Computed values

crystal & space group & system & theory & strong optical absorption onset E$_{onset}$ at 10 μm⁻¹ [eV] & reflectivity R(λ = 589 nm) [%] & n(589 nm) & optical constant k at λ = 589 nm & n(193 nm) & optical constant k at λ = 193 nm \\
\hline
tetragonal ordered Sr$_{0.5}$Ca$_{0.5}$TiO$_{3}$ & #123 & periodic 2/2 multilayer & revTPSS & 2.787 & 21.79 & 2.751 & 0.000 & 2.048 & 0.987 \\